{"compound": "SnGeN2", "space_group": "Ima2", "system": "+1.5% biaxial strain in the (010) plane", "method": "DFT (PBE)", "lattice parameter along the a axis [Å]": 5.794, "b-axis lattice constant [Å]": 7.744, "c [Å]": 5.231, "density [g/cm³]": 6.208, "mean distance to the closest neighbouring atom [Å]": 1.986, "smallest first-neighbour distance of nitrogen [Å]": 1.855}